(CH)_Se in free-standing monolayer GaSe; DFT-HSE06 (remark: not checked against measurements); formation energy when neutral (from graphite, H2 gas and solid Se) 3.16 eV
selenium substituting for sulfur in a free-standing black-phosphorus-like puckered SnS monolayer; DFT-HSE06 (remark: not checked against measurements); formation energy when neutral (from solid Se and α-S) 0.06 eV
W-site Al paired with a neighbouring S vacancy in free-standing ML 2H-WS$_2$; r2SCAN+rVV10 (remark: not checked against measurements); formation energy when neutral (from fcc Al, bcc W and α-S) 4.87 eV
CH$_2$-for-Te substitution in a suspended 2H-MoTe$_2$ monolayer; DFT-HSE06 (remark: not checked against measurements); formation energy when neutral (from graphite, H2 gas and solid Te) 1.64 eV
Nb adsorbed on free-standing single-layer 2H-MoS$_2$; rev-vdW-DF2 (remark: the same atoms are lower as another defect; not checked against measurements); formation energy when neutral (from bcc Nb) 4.36 eV
Lu-for-W substitution in a freestanding 2H-phase WSe$_2$ monolayer; r2SCAN+rVV10 (remark: not checked against measurements); formation energy when neutral (from hcp Lu and bcc W) -0.42 eV
substitutional Ga on the Sn site adjacent to a S vacancy in freestanding single-layer 1T-SnS$_2$; rev-vdW-DF2 (remark: not checked against measurements); formation energy when neutral (from solid Ga, α-Sn and α-S) 1.16 eV
Cl_Se–V_Se complex with both defects in the same Se plane of free-standing monolayer 2H-MoSe$_2$; rev-vdW-DF2 (remark: not checked against measurements); formation energy when neutral (from Cl2 gas and solid Se) 2.92 eV
substitutional defect Pb_Sn in an unsupported 1T-SnSe$_2$ sheet one monolayer thick; r2SCAN+rVV10 (remark: not checked against measurements); formation energy when neutral (from fcc Pb and α-Sn) 1.08 eV
Nb substituting for N in free-standing single-layer h-BN; r2SCAN+rVV10 (remark: the same atoms are lower as another defect; depends on the cell's size; a lower bound, as the guest's own compounds aren't counted; not checked against measurements); formation energy when neutral (B-rich, with Nb from bcc Nb) 8.20 eV; formation energy when neutral (N-rich, with Nb from bcc Nb) 10.89 eV
Pd adatom on a freestanding 1T-phase HfSe$_2$ monolayer; DFT-HSE06 (remark: a hybrid suits the metal reservoir poorly; not checked against measurements); formation energy when neutral (from fcc Pd) 0.24 eV
gallium substituting for tin in a free-standing black-phosphorus-like puckered SnSe monolayer; r2SCAN+rVV10 (remark: not checked against measurements); formation energy when neutral (from solid Ga and α-Sn) 0.52 eV
aluminum atom replacing selenium in a free-standing InSe monolayer; r2SCAN+rVV10 (remark: not checked against measurements); formation energy when neutral (from fcc Al and solid Se) 3.54 eV